DFT-HSE06 run on monoclinic Ta2Hf6C5N3 [Pm], neutral missing nitrogen atom (site 2 of 3), 32-atom cell finished: density of states within about 0.4 eV of the Fermi level = 0.224 states/eV per atom
optB88-vdW run on TiTaCu [P4/nmm], (100) surface, 8.0 Å film finished: density of states within about 0.2 eV of the Fermi level = 0.981 states/eV per atom
optB88-vdW run on monoclinic ordered GaP0.5As0.25Sb0.25 [Pm], silicon incorporated on the arsenic sublattice, 1 in 4 (remark: doubtful: it includes the strain energy of another functional's geometry) finished: substitution energy = 0.90 eV
DFT-HSE06 run on In7N6As [P1] finished: density of states within about 0.4 eV of the Fermi level = 0.044 states/eV per atom
DFT (LDA) run on chalcopyrite CdGeAs2 [I-42d], Y substituting for Cd, 1 in 10 (remark: doubtful: it includes the strain energy of another functional's geometry) finished: substitution energy = -0.64 eV
DFT-r2SCAN run on orthorhombic WTaO4(100) surface [Pmn21], 6.9 Å film finished: density of states within about 0.2 eV of the Fermi level = 0.156 states/eV per atom
DFT-PBEsol run on In4Sb3AsSn4S4 [R3m] finished: energy of formation = -0.20 eV per atom
DFT-PBEsol run on monoclinic ZnAgCuSiS4 [Pc] finished: hole mass (harmonic mean over directions) = 0.641 m_e, energy of mixing from Cu2ZnSiS4 and Ag2ZnSiS4 in the Pmn21 structure = 6.286 meV/atom